## orthorhombic RuSbTe (space group Pmn2₁)
HSE06 results
theoretical bandgap energy: 0.00 eV
experiment: RuSbTe (P21/c): band gap 0.5 eV (thermal gap, from data above 500 K, resistivity vs temperature)

## hexagonal ScZrCS (space group P6̄m2)
r2SCAN results
interband part of Im ε(ω) at a photon energy of 3 eV: 10
interband part of Im ε(ω) at a photon energy of 5 eV: 8.2

## tetragonal ordered Mg₀.₅Zn₀.₅Ni (space group I4/mmm)
r2SCAN results
interband part of Im ε(ω) at a photon energy of 0.5 eV: 29
interband part of Im ε(ω) at a photon energy of 0.75 eV: 28
interband part of Im ε(ω) at a photon energy of 1 eV: 26
interband part of Im ε(ω) at a photon energy of 1.25 eV: 23
interband part of Im ε(ω) at a photon energy of 1.5 eV: 20
interband part of Im ε(ω) at a photon energy of 2 eV: 13

## hexagonal BaCaSi (space group P6̄2m)
r2SCAN results
5d-projected local density of states at the Fermi level per eV per barium atom: 0.011
3d-projected local density of states at the Fermi level per eV per calcium atom: 0.007
3p-projected local density of states at the Fermi level per eV per silicon atom: 0.020

## Li5TlO4 (space group P42/nmc)
r²SCAN+SOC results
VB spin splitting: 0.00 meV
spin-splitting coefficient α_VB: 0.00 eV Å
CB spin splitting: 0.00 meV
conduction band spin splitting parameter α_c: 0.00 eV Å

## cubic ScPdCuGa (space group F4̄3m)
r2SCAN results
formation energy per atom: -0.62 eV atom⁻¹

## Mg6NiCrO8 (space group P4/mmm)
r²SCAN+U results
magnetization: 0.42 T
spin polarisation at the Fermi level: -27 %

## orthorhombic magnesium tellurite (space group Pnma)
r2SCAN results
mean atoms-in-molecules (AIM) charge on Mg: 1.77 e
mean atoms-in-molecules (AIM) charge on Te: 2.32 e
mean atoms-in-molecules (AIM) charge on O: -1.36 e